DFT results

When a (1 0 0) slab of Sc-Zn-Ga compound ScZn2Ga2 [I4/mmm, #139] (3.9-Å-thick slab) is calculated with DFT-LDA, the workfunction is 4.2 eV.

We ran DFT (PBEsol) on substitutional bismuth on the tellurium site (BiTe) in magnesium telluride (MgTe) [Imm2, #44] (+0.5% (110) epitaxial strain, dopant fraction 1/16) and found that its net spin magnetisation per cell is 0.998 μB and its maximum atom-resolved spin moment is 0.258 μB.

We ran hybrid DFT (HSE06) on a (0001) slab of Zr-Zn compound ZrZn3 [P63/mmc, #194] (10.8-Å-thick slab) and found that its workfunction is 3.8 eV.

When ordered In0.25Al0.75P [P-4m2, #115] is calculated with DD-RSH-CAM, the calculated largest energy gap near the Fermi level is 2.347 eV and the calculated energy gap between occupied and unoccupied states is 2.347 eV.

When ordered Zr0.25Ti0.75MoGe [Pm, #6] is calculated with DFT (r2SCAN), the density of electronic states g(E) within roughly 0.4 eV on either side of the Fermi level is 0.492 states/eV per atom and the ΔH_mix relative to ZrMoGe (Pnma) and TiMoGe (Pnma) is 9.748 meV/atom.

When substitutional mercury on the silver site (HgAg) in 3R-AgAlO2 (1/7 substitution) is calculated with DFT-LDA (remark: doubtful: it includes the strain energy of another functional's geometry), the substitution energy E_sub is 0.8 eV.

We ran PET-OMAD-S (machine-learned potential) on Ag6CdHg2Sn3S6Se6 [P1, #1] and found that its V/N is 26 Å³ per atom.

We ran DFT (PBEsol) on neutral manganese on the platinum site (MnPt) (site 1 of 4) in La-Mn-Pt compound La2MnPt9 [P4/mmm, #123] (24-atom supercell, elemental reference states) and found that its formation enthalpy is -0.2 eV.

When the Y-Au-In compound Y4Au5In [P4/mmm, #123] is calculated with PET-MAD-S 1.6 (machine-learned potential), the B0 is 74 GPa.

When substitutional cadmium on the indium site (CdIn) (site 4 of 5) in In5GaP2Sb4 [Pmm2, #25] (1/10 substitution) is calculated with DFT (r2SCAN) (remark: doubtful), the net spin magnetisation per cell is 0.112 μB and the maximum atom-resolved spin moment is 0.027 μB.

When substitutional chlorine on the sulfur site (ClS) in zirconium sulfide (ZrS) [P4/nmm, #129] (1/16 substitution) is calculated with DFT (PBEsol), the substitution energy E_sub is 1.5 eV.

We ran DFT (r2SCAN) on substitutional indium on the silicon site (InSi) in Nb4AlSiC2 [P-6m2, #187] (1/4 substitution) and found that its substitution energy E_sub is 1.1 eV.

When the La-Cu-Zn-Ga compound La2CuZn4Ga3 [C222, #21] is calculated with AM05, the density of electronic states g(E) within roughly 0.4 eV on either side of the Fermi level is 0.471 states/eV per atom.

When chromium platinum antimonide (CrPt6Sb) [P4/mmm, #123] is calculated with TM, the density of electronic states g(E) within roughly 0.4 eV on either side of the Fermi level is 0.890 states/eV per atom, the degree of spin polarisation around EF is 44.87 % and the maximum atom-resolved spin moment is 3.007 μB.

We ran TASK on substitutional germanium on the gallium site (GeGa) in SrGa2B2O7 [R32, #155] (x_Ge = 25%) and found that its maximum atom-resolved spin moment is 0.373 μB.

We ran DFT (PBEsol) on the (010) surface of MnAlB [C2/m] (8.7 Å film) and found that its net spin moment is 0.2 μ_B/atom.